DFT results

At the BEEF-vdW level, Zr4Ni (I4/m) shows an energy of formation of -0.13 eV per atom.
According to LDA, Rh3Sn intermetallic (Pm-3m, #221) (remark: doubtful: it includes the strain energy of another functional's geometry) has an energy of formation of -0.22 eV per atom.
According to PBEsol, Ag2PbS3 (Cmc21) has an energy of formation of -0.09 eV per atom.
According to SCAN, Y2InGaC2O2 (P3m1, #156) ((1,1) superlattice) (remark: doubtful: it includes the strain energy of another functional's geometry) has an energy of formation of -1.44 eV per atom.
According to PBEsol, the barium lithium copper oxide BaLiCuO2 (Imma, #74) ((1,1) superlattice) has an energy of formation of -1.68 eV per atom.
According to TPSS, Ga2RuIr intermetallic (Fm-3m, #225) (remark: doubtful: it includes the strain energy of another functional's geometry) has an energy of formation of -0.48 eV per atom.
According to r2SCAN, VMnCr intermetallic (Cmmm, #65) ((1,1) superlattice) has an energy of formation of 0.09 eV per atom.
At the PET-MAD-S 1.6 (machine-learned potential) level, W2BC2 (Imm2) shows an energy of formation of 0.39 eV per atom.
According to PBEsol, Pd4TeS (P-3m1, #164) ((2,2) superlattice) has an energy of formation of -0.16 eV per atom.
At the WC level, the silver bismuth antimonide Ag2BiSb (Pmma, #51) ((1,1) superlattice) (remark: doubtful: it includes the strain energy of another functional's geometry) shows an energy of formation of 0.08 eV per atom.
At the r2SCAN level, YZn2AlGa (P4/nmm) (1 + 1 superlattice) shows an energy of formation of -0.50 eV per atom.
According to LDA, the tantalum niobium sulfide TaNbS4 (R3m, #160) ((1,1) superlattice) has an energy of formation of -1.23 eV per atom.
According to WC, TaNbN2 (Pmma) (1 + 1 superlattice) (remark: doubtful: it includes the strain energy of another functional's geometry) has an energy of formation of -1.29 eV per atom.
According to PBEsol, TiIr2Cu intermetallic (P4/mmm, #123) has an energy of formation of -0.52 eV per atom.
According to r2SCAN+SOC, Hf2Ru2SiGe (P-6m2) (1 + 1 superlattice) has an energy of formation of -0.65 eV per atom.
At the LAK level, Pt6AgAu (P4/mmm) (1 + 1 superlattice) shows an energy of formation of 0.02 eV per atom.